{"compound": "SnVF5", "space_group": "Immm", "method": "r²SCAN+U", "electron effective mass mn* (density of states) [m0]": 19, "NC (300 K) [cm^-3]": 2.1e+21, "ΔE to next CB (same spin) [eV]": 1.03, "hole density-of-states effective mass [m0]": 30, "effective density of states for holes at room temperature [cm^-3]": 4.2e+21, "energy offset ΔE to the next same-spin valence band [eV]": 0.05}
{"compound": "KLiCd3O4", "space_group": "Cm", "method": "r2SCAN", "electron effective mass mn* (density of states) [m0]": 0.28, "NC (300 K) [cm^-3]": 3.7e+18, "ΔE to next CB [eV]": 3.69, "hole effective mass mp* [m0]": 3.2, "hole density-of-states effective mass [m0]": 3.7, "effective density of states for holes at room temperature [cm^-3]": 1.8e+20}
{"compound": "Li3Co3MnO8", "space_group": "C2/m", "method": "r²SCAN+U", "electron effective mass mn* (density of states) [m0]": 3.3, "NC (300 K) [cm^-3]": 1.5e+20, "ΔE to next CB (same spin) [eV]": 0.32, "hole effective mass mp* [m0]": 5.2, "hole density-of-states effective mass [m0]": 9.3, "effective density of states for holes at room temperature [cm^-3]": 7.1e+20}
{"compound": "K4CuMg3F12", "space_group": "Im-3m", "method": "r2SCAN", "electron effective mass mn* (density of states) [m0]": 13, "NC (300 K) [cm^-3]": 1.2e+21, "ΔE to next CB (same spin) [eV]": 4.19, "energy separation to the opposite-spin conduction band minimum [eV]": 4.17, "hole density-of-states effective mass [m0]": 17, "effective density of states for holes at room temperature [cm^-3]": 1.8e+21}
{"compound": "C5H12BrNO", "space_group": "P21/m", "method": "r²SCAN+rVV10", "electron effective mass mn* (density of states) [m0]": 1.9, "NC (300 K) [cm^-3]": 6.5e+19, "ΔE to next CB [eV]": 0.14, "hole effective mass mp* [m0]": 6.1, "hole density-of-states effective mass [m0]": 17, "effective density of states for holes at room temperature [cm^-3]": 1.7e+21}
{"compound": "magnesium orthovanadate (Mg3V2O8)", "space_group": "Cmce", "method": "r2SCAN", "electron effective mass mn* (density of states) [m0]": 11, "NC (300 K) [cm^-3]": 8.5e+20, "ΔE to next CB [eV]": 0.00, "hole effective mass mp* [m0]": 4.3, "hole density-of-states effective mass [m0]": 4.2, "effective density of states for holes at room temperature [cm^-3]": 2.2e+20}
{"compound": "RbK2LaF6", "space_group": "R3", "method": "r2SCAN", "electron effective mass mn* (density of states) [m0]": 0.63, "NC (300 K) [cm^-3]": 1.2e+19, "ΔE to next CB [eV]": 0.67, "hole effective mass mp* [m0]": 20, "hole density-of-states effective mass [m0]": 31, "effective density of states for holes at room temperature [cm^-3]": 4.4e+21}
{"compound": "C4H7N5O", "space_group": "P-1", "method": "r²SCAN+rVV10", "electron effective mass mn* (density of states) [m0]": 2.4, "NC (300 K) [cm^-3]": 9.3e+19, "ΔE to next CB [eV]": 0.31, "hole effective mass mp* [m0]": 3.8, "hole density-of-states effective mass [m0]": 4.3, "effective density of states for holes at room temperature [cm^-3]": 2.2e+20}